| Crystal | Symmetry | System | Method | Remark | Result | experiment |
|---|---|---|---|---|---|---|
| ScPtPd2 | P4/mmm | - | MACE-MPA-0 (machine-learned potential) | - | wavenumber of the lowest-lying optical phonon at the Brillouin zone centre (negative if imaginary) 112.1 cm^-1 | - |
| Ta2NbSi | Ama2, no. 40 | under biaxial strain of -1% in the (010) plane | r2SCAN+rVV10 | - | average DOS within approximately ±0.2 eV of the Fermi level 1.040 states/eV per atom; strain energy per atom 3.427 meV atom⁻¹; ⟨σ∥⟩ (tension positive) -3.330 GPa | - |
| In7As5Sb2 | I-4m2, no. 119 | - | PBEsol | - | elastic modulus C44 31.08 GPa; ν_VRH 0.299; empirical Vickers hardness estimate 3.584 GPa; polycrystalline longitudinal elastic wave velocity vl 3.837 km s⁻¹; transverse wave speed cT in a polycrystalline solid 2.054 km s⁻¹; elastic-constant Debye temperature TD 219.9 K | - |
| VIr3 | Pm-3m, no. 221 | - | LDA | - | formation energy from the elements -0.49 eV/atom | - |
| SrCu2O2 | I41/amd | +1.6% uniaxial strain along [110] | r²SCAN | - | calculated lowest direct bandgap 2.053 eV | SrCu2O2 (I41/amd): band gap = 3.2 eV (p-type) |
| Sc2InN3 | Immm, no. 71 | 15 GPa | PBEsol | without LO-TO splitting | maximum zone-center phonon frequency (no LO-TO splitting) 597 cm^-1 | - |
| Hg3SSe2 | C2/c, no. 15 | - | BEEF-vdW | - | effective mass of electrons 0.51 mₑ | - |
| AgCdVSO3 | P1 | on the lattice of AgZnVSO3 | r2SCANh | - | calculated E_gap 2.50 eV | - |